| formula | space group | case | method | ΔE$_{sub}$ [eV] |
|---|---|---|---|---|
| D019 Ti3In | P63/mmc | Cd substituting for In, 1 in 6 | r²SCAN | 0.95 |
| rhombohedral CaCu$_3$S$_3$ | R$\bar{3}$ | Ba$_\text{Ca}$, site fraction 1/8 | HSE | 0.43 |